Computed values

According to r2SCAN+U, MgMnSbO$_{6}$ in No. 163 (at T = 300 K) has a median mean free path Λ of thermal energy carriers of 28 nm, a median group velocity of heat-carrying phonons of 3.5 km s⁻¹ and a median τ$_{ph}$ (heat carriers) of 8.1 ps.
According to r2SCAN meta-GGA, the potassium lutetium oxide KLuO$_{2}$ in No. 166 (at T = 600 K) has a median mean free path Λ of thermal energy carriers of 14 nm, a median group velocity of heat-carrying phonons of 2.9 km s⁻¹ and a median τ$_{ph}$ (heat carriers) of 4.2 ps.
According to r2SCAN meta-GGA, B-type AlP$_{3}$O$_{9}$ in No. 14 (at T = 600 K) has a median mean free path Λ of thermal energy carriers of 3.9 nm, a median group velocity of heat-carrying phonons of 2.9 km s⁻¹ and a median τ$_{ph}$ (heat carriers) of 1.7 ps.
At the r2SCAN meta-GGA level, the calcium lanthanum zirconium oxide CaLa$_{2}$ZrO$_{6}$ in No. 146 (at T = 300 K) shows a median mean free path Λ of thermal energy carriers of 96 nm, a median group velocity of heat-carrying phonons of 3.0 km s⁻¹ and a median τ$_{ph}$ (heat carriers) of 25 ps.
At the r2SCAN meta-GGA level, Cs2Li2SiO4 in P-1 (at 300 K) shows a median mean free path Λ of thermal energy carriers of 13 nm, a median group velocity of heat-carrying phonons of 1.9 km s⁻¹ and a median τ$_{ph}$ (heat carriers) of 8.3 ps.
At the r2SCAN meta-GGA level, the cesium chromium sulfide CsCr$_{5}$S$_{8}$ in No. 12 (at T = 600 K) shows a median mean free path Λ of thermal energy carriers of 10 nm, a median group velocity of heat-carrying phonons of 2.5 km s⁻¹ and a median τ$_{ph}$ (heat carriers) of 4.1 ps.
According to r2SCAN+rVV10, the barium magnesium bismuth arsenide Ba$_{2}$MgBiAs in No. 36 (at T = 300 K) has a median mean free path Λ of thermal energy carriers of 27 nm, a median group velocity of heat-carrying phonons of 1.5 km s⁻¹ and a median τ$_{ph}$ (heat carriers) of 17 ps.
According to r2SCAN meta-GGA, the beryllium tin nitride BeSnN$_{2}$ in No. 33 (at T = 300 K) has a median mean free path Λ of thermal energy carriers of 140 nm, a median group velocity of heat-carrying phonons of 3.6 km s⁻¹ and a median τ$_{ph}$ (heat carriers) of 33 ps.